Within HSE, S on Si's site next to interstitial F in diamond cubic Si [Fd-3m] (charge 0, spin 1/2, about Cs symmetry, nucleus: Si with 4 Si at 2.36 to 2.37 Å, 5.88 Å from the atom with the most spin, mean of 2 alike) (remark: probably depends on the cell's size; sensitive to the k-mesh; the isotropic part lacks core polarization) is found to have a ²⁹Si isotropic hf coupling (Axx + Ayy + Azz)/3 of -22.5 MHz and an A_dip(²⁹Si) (A∥ = A_iso + 2A_dip) of -0.32 MHz.

A Zn dopant on a Hf site in zircon-type HfO4Si (charge -1, spin 1/2, about Cs symmetry, nucleus: Si with 4 O at 1.57 to 1.67 Å, 1.67 Å from the atom with the most spin) was studied in HSE (remark: this charge is never the stable one; the isotropic part lacks core polarization), where its ²⁹Si isotropic hf coupling (Axx + Ayy + Azz)/3 equals 28.3 MHz and its A_dip(²⁹Si) (A∥ = A_iso + 2A_dip) equals -0.78 MHz.

Antisite Si on the C sublattice paired with a Mg dopant on a Si site in 4H-CSi (4H polytype, charge +1, spin 1/2, on the hexagonal site of Si and the quasi-cubic site of C, about Cs symmetry, nucleus: Si with 4 C at 1.88 to 1.89 Å, 5.0 Å from the atom with the most spin, mean of 2 alike) was studied in HSE (remark: this charge is never the stable one; the isotropic part lacks core polarization), where its ²⁹Si isotropic hf coupling (Axx + Ayy + Azz)/3 equals -14.7 MHz and its A_dip(²⁹Si) (A∥ = A_iso + 2A_dip) equals -2.44 MHz.

Within PBEsol on HSE06 geometries, a Ge dopant on a Si site paired with a C dopant on a Si site in β-N4Si3 (charge +1, spin 1/2, about C1 symmetry, nucleus: Si with 4 N at 1.73 Å, 1.73 Å from the atom with the most spin) (remark: the isotropic part lacks core polarization) is found to have a ²⁹Si isotropic hf coupling (Axx + Ayy + Azz)/3 of 25.0 MHz and an A_dip(²⁹Si) (A∥ = A_iso + 2A_dip) of 0.67 MHz.